Crystal	System	Functional	Remark	Bader charge on Si in the ground state [e]	net Bader charge of the core-ionized silicon atom, core-hole charge included [e]
bare C54-TiSi2(001)	surface Si atom (bonded to Si and 4 Ti, and to Ta of the adsorbate; 0.1 Å below the adsorbate-free surface's top heavy atom; one of 2 alike) beside intact adsorbed TaCl5, coverage 0.64 per nm²	r2SCAN on r2SCAN+rVV10 geometries	the thin slab distorts; the surface is metastable, as it has a lower form; at best metastable, as a reacted form is lower	-0.51	-1.09